{"compound": "CaY2ZrP4", "space_group": "P2/m, #10", "system": "Sc-for-Zr substitution, 1/4 substitution", "method": "MS-B86bl", "remark": "doubtful: it includes the strain energy of another functional's geometry", "substitution energy [eV]": 0.2}
{"compound": "TaW2Mo", "space_group": "P4mm", "system": "(110) surface, 4.5 Å film", "method": "PBEsol", "surface energy [J/m2]": 3.3}
{"compound": "CaAgCu2Ni2", "space_group": "Imm2", "method": "TM", "cell volume per atom [Å³/atom]": 14}
{"compound": "In6AlP2As5", "space_group": "Cm", "system": "neutral In vacancy (site 3 of 6), 42-atom cell, from the pure elements", "method": "HSE06", "remark": "doubtful", "formation enthalpy [eV]": 4.4}
{"compound": "AuZn4Ga", "space_group": "P4/mmm, #123", "system": "Ge-for-Ga substitution, 1/4 substitution", "method": "HSE06", "electronic density of states near the Fermi level (within about 0.4 eV) [states/eV per atom]": 0.200}
{"compound": "BaSrUCoO6", "space_group": "F-43m, #216", "method": "PBEsol+U", "remark": "doubtful", "electronic density of states near the Fermi level (within about 0.4 eV) [states/eV per atom]": 0.404, "spin polarization P close to the Fermi level [%]": -83.08}
{"compound": "NaHF2", "space_group": "Pnnm, #58", "system": "(001) surface plane, film thickness 10.3 Å", "method": "PBEsol", "surface energy [J/m2]": 0.3}
{"compound": "Ti2NbAl5", "space_group": "I4/mmm, #139", "method": "r²SCAN", "cell length a [Å]": 3.933, "c-axis lattice parameter [Å]": 16.41, "theoretical density [g cm⁻³]": 4.232, "mean nearest-neighbour (NN) spacing [Å]": 2.759, "separation of the closest pair of atoms [Å]": 2.751}